Simulation summary

crystal; symmetry; system; functional; result
Au; -; +0.75% uniaxial strain along [111]; r2SCAN+D4; "(ρλ)_ab 8.402 10⁻¹⁶ Ω m²; bulk resistivity × MFP, c direction 8.478 10⁻¹⁶ Ω m²"
In; I4/mmm; -; BEEF-vdW; "(ρλ)_ab 7.311 10⁻¹⁶ Ω m²; bulk resistivity × MFP, c direction 6.995 10⁻¹⁶ Ω m²"
tetragonal ZnMoSb; I4mm; -; r2SCAN; "(ρλ)_ab 12.24 10⁻¹⁶ Ω m²; bulk resistivity × MFP, c direction 19.65 10⁻¹⁶ Ω m²"
RuAl5; P-62m; -; PBEsol; "(ρλ)_ab 18.12 10⁻¹⁶ Ω m²; bulk resistivity × MFP, c direction 14.62 10⁻¹⁶ Ω m²; Voigt-Reuss-Hill Poisson ratio ν_VRH 0.281; speed of sound (longitudinal, polycrystalline) 6.990 km/s; transverse wave speed c_T in a polycrystalline solid 3.860 km/s; Θ_D (elastic) 523.2 K"